Simulation summary

cuprite (Cu2O), molybdenum-for-copper substitution (Mo_Cu)
functional: r2SCAN with HSE06 band edges
remark: spin-orbit coupling matters here, and is left out; less sure for a partly filled d or f shell; a charge may not be stable
transition level above valence band (+2/+1): 0.24 eV
transition level below conduction band (+2/+1): 1.79 eV

loss of one H atom from adsorbed CH3C(CH2)(CH3)NH2 to the Ni(111) surface, leaving CH3C(CH)(CH3)NH2* and H*
functional: harmonic transition-state theory on rev-vdW-DF2
remark: this method missed its lab check on barriers
log10 of the forward rate constant in s⁻¹ (200 °C): 10.1
log10 of the forward rate constant in s⁻¹ (300 °C): 10.6
log10 of the forward rate constant in s⁻¹ (400 °C): 11.0
log10 of the backward rate constant in s⁻¹ (300 °C, per site at unit coverages): 7.2

CH2CHC_ad → CHCHC_ad + H_ad on δ-Ni2Si (100) (Ni-terminated, axes b < a < c)
functional: optB88-vdW//rev-vdW-DF2
remark: not checked against measurements
reaction energy (each species adsorbed separately): 0.14 eV

the 180° domain wall on (010) in polar orthorhombic (Pca21) Hf0.375Zr0.625O2, with the tetragonal pattern reversed and the polar layers in register, which is locally Pbca, one random arrangement of 168 sites
functional: r2SCAN on r2SCAN+rVV10 geometries
remark: not checked against measurements
wall energy: -17 mJ/m²
mean barrier for the wall to move one step, held flat (with oxygen crossing the cation plane): 238 mJ/m²

clean Mo(110) surface, MoCl5 adsorbed on a full inhibitor layer of butyl(dimethylamino)dimethylsilane (bound by SiMe2(nBu)(NMe2) → SiC8H20N* + ½ H2; 2.0 per nm²), surface cell area 1.54 nm²
functional: optB88-vdW//r2SCAN+rVV10
remark: not checked against measurements; the adsorbed precursor is ionized, so this holds only at about one per cell
molecular adsorption energy (negative if bound): -2.30 eV

the gas-phase reaction SiH3Me + H2O → SiH3(OH) + CH4
functional: ωB97M(2)//PBE0-D3(BJ)
remark: not checked against measurements; the barrier from the reactants' complex may be much higher
activation enthalpy at 298 K (one step, from separated reactants): 195.4 kJ/mol

ReBr3 → ReBr2 + Br (gas phase)
functional: B2GP-PLYP-D3(BJ)//ωB97X-D3(BJ)
remark: not checked against measurements
bond dissociation energy at 0 K: 2.85 eV

am-InGaZnO4, 20 non-hydroxyl O atoms (those within 4 Å of the defect) at an O vacancy holding two H (charge +2; as one H on metal and a hydroxyl; the missing O was bonded to 2 In, 1 Ga and 1 Zn; nearest metals Ga at 2.0 Å, In at 2.2 Å, Zn at 2.5 Å, In at 2.5 Å and Zn at 3.2 Å)
functional: r2SCAN meta-GGA
remark: not checked against measurements; a learned potential made the glass; without the cell's charged background, about 0.2 eV higher per unit of positive charge
mean initial-state O 1s binding-energy shift (relative to the same atoms without the defect): 0.17 eV

AlN with dual cation substitution by B (12.5%) and Y (12.5%) in the layered-hexagonal (h-BN-type) phase, layers held planar, zero stress, one Al36B6Y6N48 special quasirandom structure (SQS)
functional: r2SCAN+rVV10
mean Bader charge of Al: 2.51 e
mean Bader charge of Y: 1.98 e
mean Bader charge of B: 2.22 e
mean Bader charge of N: -2.41 e

the hcp Ru(0001) / about 4 Å of melt-quenched TiO / hcp Ru(0001) junction, the lowest in energy of 3 small samples, listed from the bottom up, close-packed rows parallel
functional: RPBE
remark: the same calculation in r2SCAN missed its lab check; a learned potential made the glass
rigid work of separation (at the weakest rigid cut): 2.39 J/m²
relaxed work of separation (at the weakest rigid cut): 0.70 J/m²
rigid work of separation (between the lower Ru and the TiO): 3.68 J/m²
rigid work of separation (between the TiO and the upper Ru): 3.75 J/m²

Ti5Si3 (space group P6_3/mcm, #193), interstitial titanium (Ti_i)
functional: RPBE
remark: the same calculation in r2SCAN missed its lab check on diffusion in compounds; its lowest form is Ti on Si's site plus Si interstitial; uses lower magnetic states in which it wasn't relaxed
migration barrier (along c): 0.76 eV
activation energy of diffusion, formation plus migration (along c, stoichiometric crystal at 300 °C): 3.26 eV
migration barrier counted from the lowest metastable state on its path (along c): 0.45 eV

dissociative electron ionization of gaseous Zn(allyl) to Zn⁺, an allyl radical and 2 electrons
functional: PBE0-D3(BJ)//ωB97X-D3(BJ)
remark: not checked against measurements
thermochemical threshold energy at 0 K: 9.40 eV